At the r2SCAN level, YPdAgAu [F-43m, No. 216] shows an average Y Bader charge of 1.81 e, an average Pd Bader charge of -0.74 e, an average Ag Bader charge of -0.12 e and an average Au Bader charge of -0.95 e.